{"compound": "monolayer NbOCl₂ in the NbOI₂ structure", "system": "relaxed from an initially polar configuration at a biaxial strain of +1%", "method": "r²SCAN+rVV10", "remark": "not checked against measurements", "shortest Nb–O bond length for 6-coordinate Nb [Å]": 1.80, "largest Nb-O separation within the 6-atom coordination shell of Nb [Å]": 2.10, "shortest Nb–Cl bond length for 6-coordinate Nb [Å]": 2.44, "largest Nb-Cl separation within the 6-atom coordination shell of Nb [Å]": 2.53}